{"compound": "(101̄0) Al₃ZnNb₂ surface", "space_group": "P6₃/mmc, no. 194", "system": "t_film = 8.9 Å", "method": "optB88-vdW", "DOS within ~0.2 eV of E_F [states/eV per atom]": 0.580}
{"compound": "(001) NiPd₂ surface", "space_group": "Immm, no. 71", "system": "t_film = 12.2 Å", "method": "SOGGA", "DOS within ~0.2 eV of E_F [states/eV per atom]": 1.725, "spin polarization ratio near the Fermi energy [%]": -76.48, "maximum site-projected spin moment [μ_B]": 0.943}
{"compound": "Pt3Al2", "space_group": "P63/mmc", "system": "(0001) surface, 6.5 Å film", "method": "SOGGA", "remark": "doubtful", "DOS within ~0.2 eV of E_F [states/eV per atom]": 0.368}
{"compound": "(101) Co₂Fe₆N surface", "space_group": "I4/mmm, no. 139", "system": "t_film = 4.1 Å", "method": "DFT-r2SCAN", "DOS within ~0.2 eV of E_F [states/eV per atom]": 0.546, "spin polarization ratio near the Fermi energy [%]": -46.87, "maximum site-projected spin moment [μ_B]": 2.997}
{"compound": "Cu₃AgPd₂", "system": "thin (101)-oriented layer, ~8 Å slab cut parallel to {310} of the cubic parent structure, with Au occupying the outermost Cu sites", "method": "DFT-r2SCAN", "DOS within ~0.2 eV of E_F [states/eV per atom]": 0.309}
{"compound": "Hf3Cu", "space_group": "P4/mmm", "method": "rVV10", "DOS within ~0.2 eV of E_F [states/eV per atom]": 0.861, "average v_F [10⁵ m/s]": 2.658}
{"compound": "(110) CrTa₈ surface", "space_group": "I4/mmm, no. 139", "system": "t_film = 6.9 Å", "method": "DFT-HSE06", "DOS within ~0.2 eV of E_F [states/eV per atom]": 0.991}
{"compound": "(100) Mn₂SrC₂ surface", "space_group": "I4/mmm, no. 139", "system": "t_film = 7.1 Å", "method": "DFT-PBEsol", "DOS within ~0.2 eV of E_F [states/eV per atom]": 0.749, "spin polarization ratio near the Fermi energy [%]": -26.18, "maximum site-projected spin moment [μ_B]": 1.417}
{"compound": "Al₄PtGe", "system": "thin (101)-oriented layer, slab thickness of about 14 Å, surface indexed in the ordered cell", "method": "v2-sregTM", "DOS within ~0.2 eV of E_F [states/eV per atom]": 0.246}
{"compound": "CuMoZr₂", "system": "thin (110)-oriented layer, t ≈ 7 Å, outermost Cu atoms replaced with Zn", "method": "DFT-r2SCAN", "DOS within ~0.2 eV of E_F [states/eV per atom]": 0.926}
{"compound": "(100) PdSrSb surface", "space_group": "I4₁md, no. 109", "system": "t_film = 4.5 Å", "method": "r2SCAN+SOC", "remark": "doubtful", "DOS within ~0.2 eV of E_F [states/eV per atom]": 0.517}
{"compound": "AgNiSe₃", "space_group": "C2/m, no. 12", "method": "DFT-HSE06", "DOS within ~0.2 eV of E_F [states/eV per atom]": 0.271}
{"compound": "(101̄0) SnAgY surface", "space_group": "P6₃mc, no. 186", "system": "t_film = 8.1 Å", "method": "WC", "DOS within ~0.2 eV of E_F [states/eV per atom]": 0.544}
{"compound": "Ta3NbV", "space_group": "C2/m", "system": "(100) surface, 13.2 Å film", "method": "DFT-HSE06", "DOS within ~0.2 eV of E_F [states/eV per atom]": 1.060}
{"compound": "Al₃PtRu₂", "space_group": "Cmmm, no. 65", "method": "DFT-r2SCAN", "DOS within ~0.2 eV of E_F [states/eV per atom]": 0.227}
{"compound": "LaPt4CuGa2", "space_group": "R-3m", "system": "(11-20) surface, 8.5 Å film", "method": "r2SCAN+SOC", "DOS within ~0.2 eV of E_F [states/eV per atom]": 0.510}
{"compound": "(100) Mo₃Ti₂ surface", "space_group": "C2/m, no. 12", "system": "t_film = 19.0 Å", "method": "DFT-PBEsol", "DOS within ~0.2 eV of E_F [states/eV per atom]": 1.065}
{"compound": "InAlTe3", "space_group": "R3m", "system": "sheet, 1 layer", "method": "DFT (LDA)", "DOS within ~0.2 eV of E_F [states/eV per atom]": 0.352}
{"compound": "Ti2NbAl3", "space_group": "Cmmm", "method": "MS-PBEl", "DOS within ~0.2 eV of E_F [states/eV per atom]": 0.633}
{"compound": "In₂Pt", "system": "thin (101)-oriented layer, t ≈ 11 Å, outermost In atoms replaced with Cd", "method": "DFT-PBEsol", "DOS within ~0.2 eV of E_F [states/eV per atom]": 0.495}
{"compound": "(001) In₂IrO₆ surface", "space_group": "P4₂/mnm, no. 136", "system": "t_film = 19.7 Å", "method": "r2SCAN+D3(BJ)", "DOS within ~0.2 eV of E_F [states/eV per atom]": 0.226, "spin polarization ratio near the Fermi energy [%]": 78.19, "maximum site-projected spin moment [μ_B]": 1.217}
{"compound": "Ba2Au5Ga", "system": "(100) film, about 10 Å thick (on the ordered crystal's own axes)", "method": "DFT-PBEsol", "DOS within ~0.2 eV of E_F [states/eV per atom]": 0.435}
{"compound": "GaFeSc₄", "system": "thin (010)-oriented layer, slab thickness of about 12 Å, surface indexed in the ordered cell", "method": "DFT-r2SCAN", "DOS within ~0.2 eV of E_F [states/eV per atom]": 0.917}
{"compound": "AgSn", "space_group": "I4/m", "method": "r2SCAN+D3(BJ)-ATM", "DOS within ~0.2 eV of E_F [states/eV per atom]": 0.359}